Within RPBE, an interstitial Ar atom in cubic Co [Fm-3m] (FM, alternative low-energy site, kick-out configuration with Ar on an Co site and the displaced Co pushed out, Ar with 13 Co neighbours, host Co off their lattice positions, 0.08 Å from the closest ideal Co site) is found to have a minimum Ar-Co distance of 2.58 angstrom.